Ruddlesden-Popper barium orthoplumbate, (001) surface plane, 13.4 Å film
functional: PBE
electron affinity: 2.59 eV